Q: What does r²SCAN give for Ca3AgGa2 (No. 65)?
A: The hyperbolic window width is 0.00 eV and the interband ε_2 averaged over 800–2500 nm is 20.

Task: estimate the r²SCAN result for Ni2TiGe (No. 194).
Answer: spectral reflectance R(λ) at 450 nm 55 %, spectral reflectance R(λ) at 550 nm 55 %, spectral reflectance R(λ) at 633 nm 51 % and spectral reflectance R(λ) at 650 nm 49 %

Task: estimate the r²SCAN result for MgTi2Pt2 (No. 127).
Answer: imaginary part of the interband dielectric function at 3 eV 11 and imaginary part of the interband dielectric function at 5 eV 13

Task: estimate the r²SCAN+rVV10 result for CaAg2SiTe4 (No. 23).
Answer: CIELAB lightness 65, a* value 0.00, b* coordinate in CIELAB colour space -5 and chroma C* 5

Task: estimate the r²SCAN+rVV10 result for Hg2ReO5(OH) (No. 8).
Answer: energy separation between the two highest valence bands 0.07 eV

Task: estimate the r²SCAN result for MgIrAs (No. 189).
Answer: interband ε_2 averaged over 800–2500 nm 11

Q: What does r²SCAN give for CsSn (I41/acd)?
A: The shortest Sn–Sn bond length is 2.95 Å and the d_NN(Cs–Sn) is 4.04 Å.

Q: What does r²SCAN give for BaHg4 (No. 139)?
A: The wavelength at the reflectance minimum is 440 nm and the reflectance at the dip minimum is 58 %.